Computed values

Calculations on AmTl₅S₄ (space group C2/m) with r2SCAN+rVV10 yield a closest Am–S contact distance of 2.79 angstrom and a closest Tl–S contact distance of 2.82 angstrom.